{"compound": "AuAgCu₂", "space_group": "Pmmm", "system": "neutral Cu vacancy (V(Cu)), 32-atom cell", "method": "r2SCAN", "mean radial displacement of the defect's first coordination shell (positive outward) [angstrom]": -0.021, "maximum host-atom displacement Δr_max [angstrom]": 0.161}
{"compound": "CdZn7S6Se2", "space_group": "P1", "system": "neutral Zn vacancy (site 7 of 7), 32-atom cell", "method": "r2SCAN", "mean radial displacement of the defect's first coordination shell (positive outward) [angstrom]": -0.025, "maximum host-atom displacement Δr_max [angstrom]": 0.146}